DFT results

Compound; System; Method; Remark; Result
CHCHCC adsorbed on Mo(110); -; rev-vdW-DF2; this method missed its lab check; formation energy (against CH4(g) and H2(g)) 3.07 eV
COH* on O-precovered Ru(0001), 9.8 O nm⁻²; 1.02 nm² cell; optB88-vdW//rev-vdW-DF2; the same calculation in rev-vdW-DF2 missed its lab check on clean surfaces; "formation energy (against CH4(g), H2O(g) and H2(g)) 1.32 eV; change in adsorption energy from the clean surface (positive if weaker) 0.44 eV"
Cl_O defect in amorphous InGaZnO₄ with a low mass density of 5.24 g cm⁻³; at an O site originally bonded to Ga at 1.86 Å, Ga at 1.90 Å, Zn at 2.03 Å, Zn at 2.27 Å, Fermi level at the conduction band minimum, against ½Cl2 and ½O2; HSE06 (relaxed in HSE06); "a learned potential made the glass; not checked against measurements; one site in one model; the ion has left its site, so it's more like an interstitial near a neutral vacancy; a lower form of another sort isn't counted"; formation energy (charge -1) 2.49 eV